{"compound": "clean InAs(110)", "system": "reaction Zn (adatom) + In (top layer) → Zn (top layer) + In (adatom) (incorporation of an adatom), 1.57 nm² cell", "method": "RPBE//r2SCAN+rVV10", "remark": "not checked against measurements", "incorporation energy (negative if favourable) [eV]": -0.48}
{"compound": "clean GaSb (110)", "system": "reaction Be (adatom) + Ga (top layer) → Be (top layer) + Ga (adatom) (incorporation of an adatom), 1.58 nm² surface cell", "method": "rev-vdW-DF2//r2SCAN+rVV10", "remark": "not checked against measurements; includes a rearrangement of the surface", "incorporation energy (negative if favourable) [eV]": -0.96}
{"compound": "clean InAs (110)", "system": "reaction N (adatom) + As (top layer) → N (top layer) + As (adatom) (incorporation of an adatom), 1.57 nm² surface cell", "method": "rev-vdW-DF2//r2SCAN+rVV10", "remark": "not checked against measurements; includes a rearrangement of the surface", "incorporation energy (negative if favourable) [eV]": -0.15}
{"compound": "clean GaAs (110)", "system": "reaction Sn (adatom) + Ga (top layer) → Sn (top layer) + Ga (adatom) (incorporation of an adatom), 1.35 nm² surface cell", "method": "rev-vdW-DF2//r2SCAN+rVV10", "remark": "not checked against measurements", "incorporation energy (negative if favourable) [eV]": -0.14}